formula & case & method & remark & E$_a$ relative to separately adsorbed reactants [eV] \\
\hline
the reaction CH2* + O* → CH* + OH* on Ir(211) & - & rev-vdW-DF2 & this method missed its lab check & 1.61 \\
elementary step Me-amd_ads + NH$_3$_ads → HMe-amd_ads + NH$_2$_ads on the (111) facet of Rh & HMe-amd: N,N'-dimethylacetamidine, Me-amd: N,N'-dimethylacetamidinate & r2SCAN+rVV10//rev-vdW-DF2 & the same calculation in rev-vdW-DF2 missed its lab check; the slab's lower magnetic state isn't used & 0.70 \\